DFT results

Within PBEsol, orthorhombic Hf3C (Immm) is found to have an average volume per atom of 18 Å³ per atom. Within DD-r2SCANH, monoclinic CsRb2Ir3Se6 (Cm) is found to have a calculated band gap of 2.0 eV.